optB88-vdW predicts that a Cu-for-Zn substitution in rhombohedral La₂Rh₃Zn (R-3m) (1/4 substitution) (remark: doubtful: it includes the strain energy of another functional's geometry) has a ΔE_sub of 0.57 eV.
LAK predicts that huanzalaite (magnesium tungsten oxide) (remark: doubtful: it includes the strain energy of another functional's geometry) has an E_form of -2.74 eV/atom. When it is measured, the formation enthalpy is -1516 kJ/mol (298 K).
DFT-r2SCAN predicts that the (001) surface of AmI2 (P21/c) (11.4 Å film) has an electron affinity (EA) of 2.53 eV.
DFT-PBEsol predicts that rhombohedral BaMgPdAl(11-20) surface (R3m) (thickness t = 11.2 Å) has an E_surf of 0.79 J/m².
PET-MAD-S 1.6 (machine-learned potential) predicts that triclinic Rb₂InBiBr₄Cl₂ (P1) has a B_0 of 12 GPa.
DFT-r2SCAN predicts that CrPt2Ni (P4/mmm) has a lattice parameter a of 3.847 angstrom and a unit-cell parameter c of 3.693 angstrom.
DFT-HSE06 predicts that monoclinic MgZn₂Se₂Te(0 1 0) surface (Cm) (thickness t = 6.2 Å) has a theoretical E_gap of 3.07 eV.
DFT-HSE06 predicts that zeta-Fe2N-type CV₂ (remark: doubtful: it includes the strain energy of another functional's geometry) has an E_form of -0.64 eV/atom. In the lab, CV2 (phase not stated) shows a formation enthalpy of -35.4 kcal/mol (298 K).
vdW-DF predicts that an In-for-Cu substitution in 2H-YCuO₂ (1/8 substitution) (remark: doubtful: it includes the strain energy of another functional's geometry) has a ΔE_sub of 0.55 eV.
DFT (LDA) predicts that P substituting for O (site 5 of 8) in MgCdZn6O8 (Pm) (1 in 16) (remark: doubtful: it includes the strain energy of another functional's geometry) has a ΔE_sub of 4.87 eV.
DFT-PBEsol predicts that tetragonal Ca₂ScPd₃(1 0 1) surface (P4/mmm) (thickness t = 9.6 Å) has a density of states within about 0.2 eV of the Fermi energy of 0.611 states/eV per atom.
DFT-PBEsol predicts that a Co-for-Ni substitution (next to 8 Ni and 4 Ti) in hexagonal Ti₃Ni₁₃ (P-6m2) (1/39 substitution) has a density of states within about 0.4 eV of the Fermi energy of 1.075 states/eV per atom, a spin polarisation near the Fermi level of -24.83 % and a maximum local spin moment of 0.633 Bohr magnetons.
DFT-HSE06 predicts that monoclinic Rb₂Na₃Br₅(0 1 0) surface (C2/m) (thickness t = 4.5 Å) has a theoretical smallest valence-to-conduction band gap at the same k-point of 5.209 eV.
DFT-r2SCAN predicts that monoclinic In₅As₃Sb₂ (C2/m) has a density of states within about 0.4 eV of the Fermi energy of 0.496 states/eV per atom.
PET-MAD-S 1.6 (machine-learned potential) gives a Sr-for-In substitution in inverse perovskite Sc₃InN (1/8 substitution) a ΔE_sub of 5.37 eV.
HISS gives the (001) surface of InBr2 (Pnna) (10.3 Å film) a theoretical E_gap of 4.08 eV.